CHCCCHCHC* dissociation into CHCHCCCH* and C* on the Ni/Si-terminated NiSi(111) surface by r2SCAN+rVV10//rev-vdW-DF2 (remark: the same calculation in rev-vdW-DF2 missed its lab check) -> activation barrier relative to the adsorbed reactant 1.40 eV
non-crystalline Si2N2O, reaction Si-N + NH3 → Si-NH2 + H-N of one molecule with one Si-N bond, at one 1.72 Å bond picked as typical, with the attacked Si bonded to 4 N, and the leaving N to 3 Si at angles of 118° and 128° to the bond by r2SCAN on r2SCAN+rVV10 geometries (remark: not checked against measurements; a learned potential made the glass) -> E(pre-reaction complex) − E(empty glass) − E(free molecule) 1.04 eV